DFT results

CO on alpha-cristobalite SiO<sub>2</sub>(101) bearing 4.9 surface NH<sub>2</sub> groups per nm², molecularly adsorbed at 0.61 per nm² | r2SCAN+rVV10 (remark: the surface is metastable, as it has a lower form; at best metastable, as a reacted form is lower in r2SCAN+rVV10) | deformation energy of the substrate: 0.01 eV | adsorbate distortion energy: 0.00 eV | interaction energy of the deformed adsorbate and surface: -0.21 eV | E<sub>ads</sub>,nl (nonlocal dispersion part of the adsorption energy): -0.11 eV | adsorption ΔZPE: 0.02 eV | highest harmonic wavenumber of the adsorbate: 2189 cm⁻¹
Hf(NMe2)4 adsorbed on GaN(0001), with H on three in four of the top Ga atoms, coverage 0.95 per nm², intact | r2SCAN+rVV10 (remark: the slab has an unscreened polarization field; a bond of the surface opens) | deformation energy of the substrate: 2.11 eV | adsorbate distortion energy: 2.71 eV | interaction energy of the deformed adsorbate and surface: -7.58 eV | E<sub>ads</sub>,nl (nonlocal dispersion part of the adsorption energy): -1.11 eV